1. tetragonal CsRbPaO4 (space group I4mm): r2SCAN magnetic moment 0.00 μB per atom
2. monoclinic YMn2PaO8 (space group C2): r2SCAN+U magnetic moment 0.50 μB per atom